Simulation summary

Ni3GeSi2 (space group P21/m) (+1% biaxial strain in the (001) plane) was studied in DFT-PBEsol, where its volume equals 11.9 Å³/atom. HfZrCrN3 (space group Imm2) (at 2 gigapascals) was studied in DFT-PBEsol (remark: doubtful), where its volume equals 10.6 Å³/atom. Within DFT-PBE, TiWMoC2 (space group R3m) is found to have a volume of 11.7 Å³/atom. Within PET-OMat-S (machine-learned potential), MnHgSSe (space group P3m1) (at 1 gigapascals) is found to have a volume of 25.9 Å³/atom. Ti2S3Se (space group P3m1) was studied in PBE+D3(BJ), where its volume equals 19.0 Å³/atom. Ni3Cu3Sn2 (space group R-3m) was studied in DFT-PBE, where its volume equals 13.8 Å³/atom. GaAl3As4 (space group P-3m1) (under biaxial strain of -1.2% in the (11-20) plane) was studied in DFT-PBEsol, where its volume equals 18.2 Å³/atom. Within DFT-PBEsol, TaTiRu3Co3 (space group P4mm) is found to have a volume of 12.7 Å³/atom. Within RPBE, Ag4GeCS6 (space group Cm) is found to have a volume of 26.6 Å³/atom. AlBN2 (space group P-6m2) was studied in r²SCAN+D3(BJ), where its volume equals 12.3 Å³/atom. Within DFT-r2SCAN, AgIn (space group P3m1) is found to have a volume of 21.0 Å³/atom. VTaNbC3 (space group P3m1) was studied in DFT-PBEsol, where its volume equals 10.3 Å³/atom.